First-principles data

Formula & Symmetry & Theory & Result \\
\hline
Cs$_{3}$WCl$_{2}$F$_{6}$ & C2/m & r2SCAN+U & field gradient Vzz (W) -22.7 ×10²¹ V/m²; field gradient's asymmetry (W) 0.00; field gradient Vzz (Cl) 1.18 ×10²¹ V/m²; field gradient's asymmetry (Cl) 0.08; quadrupole coupling size (Cl) 2.33 MHz; highest NQR line (Cl) 1.17 MHz \\
wurtzite ZnTe & P6$_{3}$mc & r2SCAN+rVV10 & mean Bader charge (Zn) 0.60 e; mean Bader charge (Te) -0.60 e \\
CoPtSi$_{4}$ & R$\bar{3}$m & DFT (r2SCAN) & theoretical band gap with spin-orbit coupling 0.00 eV \\
Mn$_{2}$Ni$_{4}$GaAl & P4/mmm & DFT (r2SCAN) & mean interband ε2 from 800 to 2500 nm 8.6 \\
SrLaON & P4/mmm & DFT (r2SCAN) & nearest neighbours (La–N) 2.61 Å; nearest neighbours (Sr–O) 2.61 Å \\
Ag$_{2}$MgSiSe$_{4}$ & I$\bar{4}$2m & r2SCAN+rVV10 & mean Bader basin volume (Ag) 23.4 Å³; mean Bader basin volume (Mg) 7.2 Å³; mean Bader basin volume (Si) 8.7 Å³; mean Bader basin volume (Se) 33.9 Å³ \\
C$_{16}$H$_{12}$CoN$_{6}$S$_{2}$ & C2/c & r2SCAN+rVV10 & nearest neighbours (N–H) 1.02 Å; nearest neighbours (C–H) 1.08 Å; nearest neighbours (C–N) 1.16 Å; nearest neighbours (C–C) 1.38 Å; nearest neighbours (C–S) 1.62 Å; nearest neighbours (Co–N) 2.02 Å \\
Ba$_{2}$CuAu$_{3}$Sn$_{4}$ & P$\bar{4}$m2 & DFT (r2SCAN) & plasma frequency 4.81 eV; rms Fermi velocity 7.51 ×10⁵ m/s; resistivity times mean free path 16.4 ×10⁻¹⁶ Ω m²; lowest plasma frequency 3.69 eV; highest plasma frequency 5.28 eV; resistivity times mean free path along best axis 13.4 ×10⁻¹⁶ Ω m² \\